formula  symmetry  system  method  remark  result
Sn5Ge3Si4  P3m1  -  GFN1-xTB (tight binding)  -  lowest zone-center optical phonon frequency (negative if imaginary) 22.59 1/cm
Ge2Si  C2/m  at 2 GPa  GFN1-xTB (tight binding)  -  lowest zone-center optical phonon frequency (negative if imaginary) 67.81 1/cm
PdNi$_{3}$Ge$_{2}$Si$_{2}$  Pm, No. 6  -  PET-OMat-S (machine-learned potential)  -  lowest zone-center optical phonon frequency (negative if imaginary) 107.1 1/cm
BAlAsSb  R3m  -  DFT-LDA  -  lowest zone-center optical phonon frequency (negative if imaginary) 79.05 1/cm
titanium aluminide  P$\bar{6}$m2, No. 187  ε$_{biax}$ = +1.6% in the (11$\bar{2}$0) plane  DFT (PBEsol)  -  lowest zone-center optical phonon frequency (negative if imaginary) 160.6 1/cm
InGa$_{2}$AlSb$_{4}$  Pmm2, No. 25  -  r2SCAN meta-GGA  -  lowest zone-center optical phonon frequency (negative if imaginary) 43.27 1/cm
LuSiGeNbO$_{8}$  I$\bar{4}$m2, No. 119  at a pressure of 8 GPa  DFT (PBE)  -  lowest zone-center optical phonon frequency (negative if imaginary) 68.31 1/cm; mean clamped-ion dielectric constant 4.628; long-wavelength refractive index n$_{∞}$ averaged over polarisation directions 2.151; birefringence (n$_{e}$ − n$_{o}$) 0.083
InNa$_{3}$S$_{2}$  Pmmm, No. 47  -  r2SCAN meta-GGA  -  lowest zone-center optical phonon frequency (negative if imaginary) -181.7 1/cm
ZrSiTe  P4/nmm  -  PBE+D3(BJ)  -  lowest zone-center optical phonon frequency (negative if imaginary) 91.33 1/cm
TiHfSi  P6$_{3}$/mmc, No. 194  -  DFT (PBE)  -  lowest zone-center optical phonon frequency (negative if imaginary) 110.1 1/cm
Co$_{2}$Ag$_{3}$Cu$_{11}$  P3m1, No. 156  -  MACE-MPA-0 (machine-learned potential)  -  lowest zone-center optical phonon frequency (negative if imaginary) 18.58 1/cm
Sr$_{2}$TiRuO$_{6}$  I4/m, No. 87  -  MACE-MPA-0 (machine-learned potential)  -  lowest zone-center optical phonon frequency (negative if imaginary) 14.38 1/cm
TiTaNbCo$_{9}$  P4mm, No. 99  -  PET-OMat-S (machine-learned potential)  -  lowest zone-center optical phonon frequency (negative if imaginary) 104.3 1/cm
LaAlGa$_{2}$O$_{6}$  R3, No. 146  -  MACE-MPA-0 (machine-learned potential)  -  lowest zone-center optical phonon frequency (negative if imaginary) 111.3 1/cm
MgZn$_{3}$O$_{4}$  Amm2, No. 38  ε_[010] = -1%, uniaxial  DFT (PBE)  -  lowest zone-center optical phonon frequency (negative if imaginary) 61.04 1/cm
FeRhPdNi  Pmmm, No. 47  -  PET-OMat-S (machine-learned potential)  -  lowest zone-center optical phonon frequency (negative if imaginary) 132.1 1/cm
SnGe  C2/m, No. 12  -  DFT (PBEsol)  -  lowest zone-center optical phonon frequency (negative if imaginary) 41.73 1/cm
PbZnSSe  Pmm2  -  PET-OMAD-S (machine-learned potential)  -  lowest zone-center optical phonon frequency (negative if imaginary) -97.69 1/cm
Ba$_{2}$SrPBi  P4/mmm, No. 123  -  MACE-MPA-0 (machine-learned potential)  -  lowest zone-center optical phonon frequency (negative if imaginary) 33.66 1/cm
InGaP$_{2}$  P3m1, No. 156  under +3.6% shear between [1$\bar{1}$00] and [11$\bar{2}$0]  DFT (PBEsol)  -  lowest zone-center optical phonon frequency (negative if imaginary) 59.51 1/cm
rutile titanium dioxide  -  -  DFT (PBEsol)  doubtful  lowest zone-center optical phonon frequency (negative if imaginary) 82.84 1/cm
Cu$_{3}$Sb$_{2}$  Pn$\bar{3}$m, No. 224  -  PET-OMat-S (machine-learned potential)  -  lowest zone-center optical phonon frequency (negative if imaginary) -46.03 1/cm
Be$_{2}$RuPt  P4/mmm, No. 123  under +3.6% shear between [100] and [001]  PET-OMAD-S (machine-learned potential)  -  lowest zone-center optical phonon frequency (negative if imaginary) 109.7 1/cm
SnGeSi$_{2}$O$_{8}$  P2/m, No. 10  -  DFT (PBE)  -  lowest zone-center optical phonon frequency (negative if imaginary) 147.7 1/cm; mean clamped-ion dielectric constant 4.070; long-wavelength refractive index n$_{∞}$ averaged over polarisation directions 2.017